DFT results

When rocksalt titanium nitride (-2.4% [111] uniaxial strain) is calculated with MEAM (force field), the minimum optical phonon frequency ω_min at the Γ point (imaginary modes negative) is 472.1 cm^-1.

We ran SevenNet-0 (machine-learned potential) on monoclinic RuNbO4 (P2_1/c) and found that its minimum optical phonon frequency ω_min at the Γ point (imaginary modes negative) is -89.94 cm^-1.

When Sr2PbZrO6 (Fm-3m) (at 5 GPa) is calculated with DFT-PBEsol, the minimum optical phonon frequency ω_min at the Γ point (imaginary modes negative) is -201.5 cm^-1.

Experimentally, LiI (Fm-3m) has a refractive index of 1.96 (at 470 nm, Eu-activated). Experimentally, LiI (phase not stated) has an electronic permittivity of 3.8 (square of refractive index). We ran DFT-PBE on LiI (P63/mmc) and found that its minimum optical phonon frequency ω_min at the Γ point (imaginary modes negative) is 53.76 cm^-1, its average ε∞ is 4.171, its mean long-wavelength refractive index is 2.042 and its birefringence Δn (ne − no) is -0.005.

When cubic Ba2LaTaO6 (Fm-3m) is calculated with DFT-PBEsol, the minimum optical phonon frequency ω_min at the Γ point (imaginary modes negative) is -154.4 cm^-1, the average ε∞ is 4.712, the mean long-wavelength refractive index is 2.171 and the birefringence Δn (ne − no) is 0.000.

We ran rigid-ion Morse (force field) on rutile-type zirconia (P4_2/mnm) and found that its minimum optical phonon frequency ω_min at the Γ point (imaginary modes negative) is 145.7 cm^-1.

When hexagonal gold(I) iodide (P6_3mc) is calculated with DFT (LDA), the minimum optical phonon frequency ω_min at the Γ point (imaginary modes negative) is 15.76 cm^-1.

When SnGeO4 (I41/a) is calculated with DFT-PBEsol, the minimum optical phonon frequency ω_min at the Γ point (imaginary modes negative) is 111.8 cm^-1.